Simulation summary

PtCoGeSi(110) surface (space group P4mm, No. 99), 7.0 Å thick by LDA (remark: doubtful: it includes the strain energy of another functional's geometry) → E_surf 1.11 J/m2